- Cs$_{4}$BiTaCl$_{12}$ (cesium bismuth tantalum chloride) in R$\bar{3}$m: WC hole eff. mass (directional harmonic avg.) 3.407 m0
- 4H-elemental silicon: GGA-PBE hole eff. mass (directional harmonic avg.) 0.285 m0 [experiment: Si (Fd-3m): hole mass = 0.49 m_e (300 K)]
- chalcopyrite CuAlS2 in I-42d, +3% uniaxial strain along [100]: PBE+D3(BJ) hole eff. mass (directional harmonic avg.) 0.724 m0 [experiment: unstrained CuAlS2 (I-42d): hole mass = 1.1 m_e (single crystal, heavy holes, topmost valence band V1, from exciton translation mass 1.0-1.3, exciton reflectivity analysis)]
- Sn$_{2}$SeTe in Pmn2$_{1}$: LDA hole eff. mass (directional harmonic avg.) 0.202 m0
- In$_{4}$YSc$_{3}$N$_{8}$ (indium yttrium scandium nitride) in P3m1: r²SCAN hole eff. mass (directional harmonic avg.) 1.985 m0
- In$_{5}$Ga$_{3}$Se$_{8}$ (indium gallium selenide) in C2: GGA-PBEsol hole eff. mass (directional harmonic avg.) 0.262 m0
- SbB2N3 in C2/m: LDA hole eff. mass (directional harmonic avg.) 0.941 m0
- KF in Fm-3m, at 12 GPa: r²SCAN (remark: doubtful) hole eff. mass (directional harmonic avg.) 2.531 m0
- SrTiN$_{2}$ (strontium titanium nitride) in P4/nmm, at 15 GPa: r²SCAN hole eff. mass (directional harmonic avg.) 0.377 m0
- La$_{4}$Y$_{2}$O$_{9}$ (lanthanum yttrium oxide) in C2/m, -0.75% biaxial strain in the (100) plane: GGA-PBEsol hole eff. mass (directional harmonic avg.) 1.607 m0, E$_{strain}$ 0.959 meV atom⁻¹, average in-plane stress (tensile positive) -1.346 GPa
- sodium metaniobate (NaNbO$_{3}$) in R3m: GGA-PBEsol (remark: doubtful) hole eff. mass (directional harmonic avg.) 1.654 m0
- Y$_{2}$STe$_{2}$ in P$\bar{6}$m2: GGA-PBE hole eff. mass (directional harmonic avg.) 0.245 m0, Hill-averaged shear modulus G$_{H}$ 16.06 GPa, polycrystalline Young's modulus (Hill) 43.29 GPa, second-order elastic constant C$_{11}$ 74.50 GPa, second-order elastic constant C$_{12}$ 53.92 GPa
- CdInGaTe$_{4}$ (cadmium indium gallium telluride) in P222: r2SCAN+rVV10 hole eff. mass (directional harmonic avg.) 0.263 m0
- Na$_{2}$TaNbO$_{6}$ (sodium tantalum niobium oxide) in Pm: LDA (remark: doubtful) hole eff. mass (directional harmonic avg.) 1.585 m0
- SnHfSi2O8 in Cmmm: GGA-PBE hole eff. mass (directional harmonic avg.) 1.600 m0, Hill-averaged shear modulus G$_{H}$ 124.8 GPa, polycrystalline Young's modulus (Hill) 316.8 GPa
- calcium carbonate (CaCO$_{3}$) in Pnma, -0.8% biaxial strain in the (001) plane: r2SCAN+D3(BJ) hole eff. mass (directional harmonic avg.) 2.758 m0
- Y6ScGaN8 in C2/m: GGA-PBE (remark: doubtful: the gap is so narrow that the bands may be inverted) hole eff. mass (directional harmonic avg.) 0.406 m0
- TiSi$_{2}$O$_{6}$ in C2: WC hole eff. mass (directional harmonic avg.) 2.683 m0
- B1 lithium chloride: LDA hole eff. mass (directional harmonic avg.) 1.260 m0
- zinc metagermanate ilmenite, at 3 GPa: GGA-PBEsol hole eff. mass (directional harmonic avg.) 2.021 m0
- α-germanium(II) telluride, -0.8% biaxial strain in the (11-20) plane: WC (remark: doubtful: the gap is so narrow that the bands may be inverted) hole eff. mass (directional harmonic avg.) 0.125 m0 [experiment: GeTe (R3m): hole mass = 0.3 m_e (2e+20 carriers per cm³, density-of-states)]
- BeAu4O6 in R-3m: GGA-PBE hole eff. mass (directional harmonic avg.) 1.286 m0
- AuAlO$_{2}$ (gold aluminum oxide) in R$\bar{3}$m: GGA-PBEsol hole eff. mass (directional harmonic avg.) 0.367 m0
- SnGeO$_{4}$ in P2$_{1}$/c, +1% biaxial strain in the (001) plane, other dimensions held: revPBE+D3 hole eff. mass (directional harmonic avg.) 1.688 m0